Calculated properties

Calculations on a surface Ru atom (bonded to 6 Al and 4 Ru, and to C and O of the adsorbate; 0.1 Å above the adsorbate-free surface's top heavy atom; one of 3 alike) beside intact adsorbed W(CO)6 on clean (110) surface of RuAl (adsorbed at a surface density of 1.00 × 10¹⁴ per cm²) with r²SCAN ΔSCF on r²SCAN+rVV10 geometries (remark: its lab check passed, but had no case like this; at best metastable, as a reacted form is lower) yield a Ru 3d5/2 binding energy shift relative to the substrate peak of 0.31 eV, a Ru 3d5/2 initial-state shift vs. the substrate line of 0.36 eV and a final-state contribution to the Ru 3d5/2 core-level shift relative to the substrate peak of -0.05 eV.